Computed values

## Lu0.375Sc0.625VO4 (I4_1/amd), random mixed crystal
DFT (r2SCAN) results
E_mix: 4.2 meV atom⁻¹
regular-solution interaction parameter: 0.107 eV per shared site
calculated density: 4.77 g/cm^3
volume expansion relative to Vegard's rule: 0.1 %

## A-type Dy2O3, Hf_Dy center, in the growth environment that most promotes this defect
r²SCAN with HSE06 band edges results
defect formation energy ΔH_D,q (q = +1, E_F = E_V): -3.67 eV
defect formation energy ΔH_D,q (q = -1, E_F = E_V): 6.80 eV

## NaBH4 (P42/nmc), Na vacancy, in equilibrium with the phases into which the crystal would decompose
r²SCAN with HSE06 band edges results
defect formation energy at mid-gap: 2.36 eV

## Ti4NiPd(001) surface (P4/mmm), outermost layer half a layer of Pd, subsurface Ti
DFT (r2SCAN) results
outward relaxation of surface Pd atoms relative to the slab center: -0.20 Å

## perovskite BiInO3 (Pna2_1), N_O center, site 4a: 0.05 0.61 0.46
r²SCAN with HSE06 band edges results
remark: further charges may be stable
charge-state transition level (0/-) referenced to the VBM: 1.14 eV
charge-state transition level (0/-) under the CBM: 3.04 eV

## CuAu-I ordered In0.5Ga0.5As, Si_In–Zn_Ga, alloy with ordered site occupancy
hybrid DFT (HSE06) results
total magnetic moment in charge state 0: 0 Bohr magnetons

## SrZr(PO4)2 (P-1), N_O center, Wyck. 2i, x/a = 0.19, y/b = 0.42, z/c = 0.97
r²SCAN with HSE06 band edges results
unpaired-electron count n_unp at a net charge of +3: 0.00
unpaired-electron count n_unp at a net charge of +2: 1
unpaired-electron count n_unp at a net charge of +1: 0.00
unpaired-electron count n_unp at a net charge of 0: 1
unpaired-electron count n_unp at a net charge of -1: 0.00

## Sr2PdZn3Ga4(100) surface (P-4m2), outermost layer SrPdZnGa2, subsurface SrZn2Ga2
DFT (r2SCAN) results
vacuum work function: 3.75 eV

## orthorhombic Ca2Si(100) surface, outermost layer Ca, subsurface Ca
DFT (r2SCAN) results
energy of the lowest unoccupied surface state below the CBM: 0.18 eV
isotropic surface stress f (tensile positive): 0.5 N/m

## SiS2 (P2_1/c)
r²SCAN+rVV10 results
layer thickness d (between outermost atomic centres): 5.66 Å
interlayer d-spacing of the bulk: 5.95 Å
distance of closest approach between atoms of different layers: 3.64 Å

## Bi7Nb3O18 (P1), Cr on Nb's site, site 1a at 0.83 0.64 0.79
r²SCAN with HSE06 band edges results
unpaired-electron count n_unp at a net charge of +1: 0.00
unpaired-electron count n_unp at a net charge of 0: 1
unpaired-electron count n_unp at a net charge of -1: 2
unpaired-electron count n_unp at a net charge of -2: 3

## SrIn2O4 (Pnma), Sn on In's site, site 4c at 0.08 0.25 0.89
DD-RSH-CAM results
remark: further charges may be stable
charge-state transition level (+/0) referenced to the VBM: 4.57 eV
charge-state transition level (+/0) under the CBM: 0.02 eV

## Ba3CaIr2O9(01-12) surface (P-3m1), outermost layer half a layer of O, subsurface BaIr
DFT (r2SCAN) results
Ir magnetic moment (topmost sites, within atomic spheres): 0.63 Bohr magnetons

## CuAl2AsSe2(100) surface (I-4m2), outermost layer CuAl2AsSe2, subsurface CuAl2AsSe2
DFT (r2SCAN) results
isotropic surface stress f (tensile positive): 0.8 N/m

## Ni4B3 (C2/c), dilute Cr dopant
DFT (r2SCAN) results
remark: it replaces Ni
enthalpy of solution at saturation: 0.73 eV
misfit volume ΔV: 1.3 Å³ per solute atom
impurity moment μ_imp: 1.4 Bohr magnetons

## Sr5Pd2In (I4/mcm), (101) surface, ending in Sr over Pd
DFT (r2SCAN) results
vacuum work function: 2.50 eV